r2SCAN+rVV10 gives Ba5BeB2N6 in P4/mmm a net magnetic moment μ of 0.00 μ_B/atom.